[r2SCAN+rVV10] Sn3O2Br2 in Cmcm: magnetization M = 0.0 μB per atom
[r2SCAN] TaNb2CdP2S2 in P-6m2: magnetization M = 0.0 μB per atom